According to r2SCAN+rVV10 with HSE06 band edges, S on Se's site in In2Se2S (C2/m) (site 4i at 0.1 0 0.81) (remark: The perfect crystal gains by a distortion that a defect or a carrier set off in another calculation, so it is probably unstable at 0 K, and these numbers are for the undistorted form) has a number of unpaired spins in charge state +1 of 1 and a number of unpaired spins in charge state 0 of 0.00.

According to r2SCAN with HSE06 band edges, phosphorus replacing selenium in BaB2Se6 (Cmce) (16g site at (0.21, 0.19, 0.59)) has a charge-state transition level (+1/0) referenced to the VBM of 0.74 eV, a charge-state transition level (+1/0) under the CBM of 1.97 eV, a charge-state transition level (0/-1) referenced to the VBM of 1.15 eV and a charge-state transition level (0/-1) under the CBM of 1.57 eV.

According to r2SCAN, the GaCo2Ge2(0001) surface (P-3m1) (Ge termination above Co) has a work function φ of 4.8 eV.

According to r2SCAN, the L21 GaNbCo2(1 1 1) surface (a half-occupied layer of Ga termination above Co) has a mean of the two principal surface stresses (tension positive) of 1.5 N/m.

According to r2SCAN, the N3H12Ga2P3O12(2 0 -1) surface (C2/c) (O termination above O, O and 3 H) has a γ_surf of 0.3 J/m2.

At the HSE06 level, CeHBr2 (R3m) shows a calculated single-layer band gap of 4.18 eV.

At the r2SCAN+rVV10 level, BiNi2S (Pmma) shows an E_exf of 29.8 meV/Å^2, a per-atom exfoliation energy of 79 meV/atom, an exfoliation energy for a more favorable stacking order of 34.9 meV/Å^2, a monolayer density of states at the Fermi level of 0.41 per eV per atom and a monolayer work function of 4.27 eV.

According to r2SCAN, the (010) surface of Ag2PdSnF8 (P-1) (ending in Ag over F) has an outward relaxation of surface Ag atoms relative to the slab center of -1.00 Å.

At the r2SCAN level, a neutral missing oxygen atom in ZnMg3O4 (Cm) (2a site (0.3, 0, 0.3), O-rich conditions) shows a defect formation enthalpy ΔH_f of 5.2 eV.

According to r2SCAN with HSE06 band edges, arsenic replacing silicon in zinc-blende GeSi (at the chemical potential limit most favorable to the defect) (remark: further charges may be stable) has an energy of formation for net charge +1 with the electron chemical potential at the VBM of 0.03 eV.

At the PBE0 level, the tungsten-hydrogen pair (W_Hf–H_i) in monoclinic hafnium oxide shows a charge-state transition level (+3/+2) referenced to the VBM of 2.99 eV, a charge-state transition level (+2/+1) referenced to the VBM of 3.64 eV, a charge-state transition level (+1/0) referenced to the VBM of 3.83 eV and a charge-state transition level (0/-1) referenced to the VBM of 5.08 eV.

At the r2SCAN level, a neutral As vacancy in BaBAsO5 (P3121) (As-rich) shows a defect formation enthalpy ΔH_f of 7.7 eV.